First-principles data

## B-tantala, Cr_i center, under the most favourable growth conditions for the dopant, Δμ_Cr = 0 eV relative to the elemental phase
r²SCAN with HSE06 band edges results
remark: a lower state may be missing; an unsure finite-size correction; not checked against measurements
defect formation energy at the valence band maximum (q = +6): -13.93 eV
defect formation energy at the valence band maximum (q = +5): -13.31 eV
defect formation energy at the valence band maximum (q = +4): -12.25 eV